According to hybrid DFT (HSE06), ZnSiP<sub>2</sub> [Pna2<sub>1</sub>] (+1.5% uniaxial strain along [100]) has a maximum distance from Si to its first-shell neighbors of 2.266 Å and an avg. transverse strain ε<sub>T</sub> of -0.331 %. At the DFT (PBEsol) level, GeSn<sub>3</sub>TeSe<sub>3</sub> [Imma] (Imma order with 42% unlike pairs) shows a calculated E<sub>gap</sub> of 0.00 eV.